| Compound | Space group | Case | Theory | Nearest-neighbour N–In distance, charge state 0 [angstrom] | Displacement of N from the lattice site in charge state 0 [angstrom] | Nearest-neighbour N–In distance, charge state -1 [angstrom] | Displacement of N from the lattice site in charge state -1 [angstrom] |
|---|---|---|---|---|---|---|---|
| gamma-indium monoselenide | R3m, no. 160 | N substituting for Se (N_Se), 3a site, CN = 3 (In), d_avg = 2.65 Å | DFT-HSE06 | 2.14 | 0.64 | 2.12 | 0.46 |